| Compound | Case | Method | Remark | Restoring force on the Si(CH<sub>3</sub>)<sub>2</sub> group at t = 7.45 fs [eV/Å] | Restoring force on the Si(CH<sub>3</sub>)<sub>2</sub> group at t = 15.94 fs [eV/Å] | Restoring force on the Si(CH<sub>3</sub>)<sub>2</sub> group at t = 24.02 fs [eV/Å] | Restoring force on the Si(CH<sub>3</sub>)<sub>2</sub> group at t = 35.1 fs [eV/Å] | Restoring force on the Si(CH<sub>3</sub>)<sub>2</sub> group at t = 46.32 fs [eV/Å] | Restoring force on the Si(CH<sub>3</sub>)<sub>2</sub> group at t = 57.96 fs [eV/Å] |
|---|---|---|---|---|---|---|---|---|---|
| amorphous SiO2 with 4.1 Si-CH3 per nm² | recoil ejection of Si(CH3)2 from the surface, kick along the outward normal to the group Si(CH3)2 as a whole, which has 2 Si-O bonds to the surface and whose Si lies 2.64 Å below the highest atom, 1.45 nm² cell at 0 K, one trajectory after a recoil of 15.83 eV | r²SCAN molecular dynamics | a learned potential made the glass | 5.59 | 5.94 | 5.07 | 1.73 | 1.77 | 3.34 |